Simulation summary

Q: What does HSE06 give for Ag1 Cu1 In3 La1 (space group P$\bar{6}$m2)?
A: The calculated bandgap is 0.00 eV.

Q: What does PBEsol give for As2 Ga2 In3 P3 (space group R3m)?
A: The minimum optical phonon frequency ω$_{min}$ at the Γ point (imaginary modes negative) is 34.86 cm⁻¹.